[DFT-LDA] Sc2SnTe4 (R-3m, #166): frequency of the lowest Γ-point optical mode (negative values denote imaginary frequencies) = 43.55 cm-1
[GGA-PBEsol] AlGaIn2O6 (R3, #146), at 8 GPa: average electron effective mass = 0.24 m0
[r²SCAN] RuV2MnO6 (R3, #146): mean density of states in a window of roughly ±0.2 eV centred on EF = 0.466 states/eV per atom, degree of spin polarisation around EF = 100 %, maximum atom-resolved spin moment = 4.002 μB
[DFT-LDA] Ti2HfPb3O9 (Cmmm, #65): formation enthalpy = -2.74 eV atom⁻¹
[DFT-LDA] zirconium diselenide (P42/nmc, #137): formation enthalpy = -1.14 eV atom⁻¹
[GGA-PBEsol] SnLiO3 (P4mm, #99): mean atomic volume = 13.3 A^3/atom
[GGA-PBE] hexagonal barium titanate (P63/mmc, #194), +2% uniaxial strain along [0001], other dimensions held: hole conductivity effective mass (directional harmonic mean) = 3.590 m0, σ_uniaxial (tensile > 0) = 5.487 GPa
[TPSS] bismuth chromite (P4mm, #99) (remark: not the ground state): net magnetization = 0.60 μB/atom; vs observed: BiCrO3 (C2/c): saturation moment per atom 0.01 μB (in a saturating field, approximate weak net moment of antiferromagnet, below 120 K)
[r²SCAN] ordered ZnSe0.25Te0.75 (Pm, #6): frequency of the lowest Γ-point optical mode (negative values denote imaginary frequencies) = 43.88 cm-1, average ε∞ = 7.394, long-wavelength refractive index n∞ averaged over polarisation directions = 2.719
[MACE-MPA-0 (machine-learned potential)] ZnSnO2 (R3m, #160): frequency of the lowest Γ-point optical mode (negative values denote imaginary frequencies) = 57.99 cm-1
[revPBE] lutetium niobate (P-4m2, #115): calculated min. direct gap = 1.930 eV
[GGA-PBE] Ti2AlN (P63/mmc), -2.4% biaxial strain in the (0001) plane: lattice strain perpendicular to the (0001) planes = 1.469 %